According to r2SCAN, hexagonal Ca₃(BO₃)As in P6₃/mmc, #194 (at a temperature of 600 K) has an upper cut-off frequency enclosing 50% of the integrated spectral thermal conductivity κ(ω) for 100 nm grains of 79 cm^-1 and an upper cut-off frequency enclosing 90% of the integrated spectral thermal conductivity κ(ω) for 100 nm grains of 219 cm^-1.

At the r2SCAN level, Sr₂Sb₂O₇ weberite (at a temperature of 600 K) shows an upper cut-off frequency enclosing 50% of the integrated spectral thermal conductivity κ(ω) for 100 nm grains of 85 cm^-1 and an upper cut-off frequency enclosing 90% of the integrated spectral thermal conductivity κ(ω) for 100 nm grains of 384 cm^-1.

At the r2SCAN level, rhombohedral Sr₂Pd₃O₈ in R-3m, #166 (at a temperature of 600 K) shows an upper cut-off frequency enclosing 50% of the integrated spectral thermal conductivity κ(ω) for 100 nm grains of 92 cm^-1 and an upper cut-off frequency enclosing 90% of the integrated spectral thermal conductivity κ(ω) for 100 nm grains of 275 cm^-1.

At the r2SCAN+U level, rhombohedral YMn₃(BO₃)₄ in R3, #146 (at a temperature of 600 K) shows an upper cut-off frequency enclosing 50% of the integrated spectral thermal conductivity κ(ω) for 100 nm grains of 83 cm^-1 and an upper cut-off frequency enclosing 90% of the integrated spectral thermal conductivity κ(ω) for 100 nm grains of 278 cm^-1.